Simulation summary

When Sc on Hf's site next to Ta on Hf's site in HfZrO4 (Pc) (an ordered alloy) is calculated with DFT-r2SCAN (remark: some electrons of Sc_Hf–Ta_Hf(-5) may be the host's own; some electrons of Ta_Hf(-4) may be the host's own), the binding energy Eb (> 0 is attractive) for Sc_Hf^-1 + Ta_Hf^-4 ⇌ (Sc_Hf–Ta_Hf)^-5 is -0.35 eV.